Calculations on the point defect V$_\text{Al}^{0}$ (12-fold site) in Al$_4$CuNi [P$\bar{3}$m1] (vs. pure elements, 24 atoms/cell) with DFT-r2SCAN yield a defect formation energy of 1.29 eV.
With DFT-HSE06, we obtain for the point defect V$_\text{Tl}^{0}$ (site 2 of 3) in Tl$_2$CN$_2$ [P$\bar{1}$] (vs. pure elements, 30 atoms/cell) (remark: doubtful: it includes the strain energy of another functional's geometry) a defect formation energy of 1.66 eV.
Calculations on a neutral Pt-on-Bi antisite in PtBiSb [P213] (24-atom cell, from the pure elements) with r2SCAN+D3(BJ)-ATM+SOC (remark: doubtful: it includes the strain energy of another functional's geometry) yield a defect formation energy of 1.53 eV.
Calculations on the point defect Ga$_\text{Al}^{0}$ in AlGaSeS [P$\bar{3}$m1] (vs. pure elements, 32 atoms/cell) with rVV10 yield a defect formation energy of 0.32 eV.
With DFT-PBEsol, we obtain for the point defect V$_\text{Mg}^{0}$ (site 2 of 2) in Cd$_3$Mg$_2$Te$_5$ [Cm] (vs. pure elements, 30 atoms/cell) (remark: doubtful) a defect formation energy of 3.57 eV.
Calculations on a neutral Ir interstitial in La2Ir4Sn3Ge [P-4m2] (30-atom cell, from the pure elements) with vdW-DF-cx (remark: doubtful: it includes the strain energy of another functional's geometry) yield a defect formation energy of 0.86 eV.
With OFR2, we obtain for the point defect Mo$_\text{Te}^{0}$ (site 2 of 4) in Mo$_3$TaS$_4$Te$_4$ [Pm] (vs. pure elements, 24 atoms/cell) (remark: doubtful: it includes the strain energy of another functional's geometry) a defect formation energy of 3.57 eV.
Calculations on a neutral Ni vacancy in Ru2Ir9Ni [P4/mmm] (48-atom cell, from the pure elements) with DFT-PBEsol yield a defect formation energy of 1.96 eV.
Calculations on the point defect V$_\text{P}^{0}$ in UPTe [I4/mmm] (vs. pure elements, 30 atoms/cell) with DFT-PBEsol yield a defect formation energy of 2.01 eV.
Calculations on the point defect V$_\text{Pt}^{0}$ (site 2 of 3) in Pt$_3$HfS$_3$Se$_5$ [Cm] (vs. pure elements, 24 atoms/cell) with PET-OMat-S (machine-learned potential) (remark: doubtful: it includes the strain energy of another functional's geometry) yield a defect formation energy of 3.09 eV.
With DFT-PBEsol, we obtain for a neutral Se vacancy in CdHg3Se3Te [R3m] (32-atom cell, from the pure elements) a defect formation energy of 1.53 eV.
Calculations on the point defect V$_\text{N}^{0}$ (site 7 of 8) in NbZrHf$_6$N$_8$ [Cm] (vs. pure elements, 48 atoms/cell) with PET-OMat-S (machine-learned potential) yield a defect formation energy of 3.40 eV.